First-principles data

TiPt2S5Se (P3m1) by HSE06+D3(BJ) (remark: doubtful: it includes the strain energy of another functional's geometry) → ΔEf -0.80 eV atom⁻¹
HfTiSe2Te2 (Cm) by rVV10 → ΔEf -0.93 eV atom⁻¹